Simulation summary

We ran PBEsol on r²SCAN geometries on Ge_Ni substitutional defect in amorphous Ni50Zr50 (avg. over sites) (remark: not checked against measurements; a learned potential made the glass; only 2 sites gave a value; sites were chosen for an easy hop of the host's atom) and found that its impurity–vacancy binding energy with a neighboring V_Ni (positive values mean attraction) is 0.15 eV and its ΔE‡ for the hop into a neighboring Ni vacancy is 0.65 eV.
We ran r²SCAN on La_Ni substitutional defect in amorphous Ni50Ta50 (avg. over sites) (remark: not checked against measurements; a learned potential made the glass; some hops differ from the host atom's; only 1 site gave a value; sites were chosen for an easy hop of the host's atom) and found that its impurity–vacancy binding energy with a neighboring V_Ni (positive values mean attraction) is 0.44 eV.